Calculated properties

[r2SCAN+rVV10] B1 PbSe: net spin moment = 0.00 μ_B/atom
[r2SCAN linear response, mean field] Ba2HfReO6 (P4/mmm), transition: Néel: mean-field T_N from linear-response exchange constants = 1213 K
[DFT-PBE] BaNi3As3 (Pm-3n): ρ = 6.34 g cm⁻³, formation energy with respect to competing phases = 64 meV per atom, atomization energy per atom = 4.08 eV atom⁻¹, density of states at the Fermi level = 0.75 per eV per atom
[r2SCAN+rVV10] TlAgTeO3 (Iba2): volume = 17.4 Å³ per atom
[DFT-HSE06] PbHg2F6 (I4/mmm): calculated lowest direct bandgap = 3.67 eV
[r2SCAN+U] NaMoO2 (R-3m): net spin moment = 0.00 μ_B/atom
[DFT-r2SCAN] Cu2SiSe3 (Imm2): net spin moment = 0.00 μ_B/atom
[DFT-r2SCAN] Re4Os5Pd (Amm2): calculated bandgap = 0.00 eV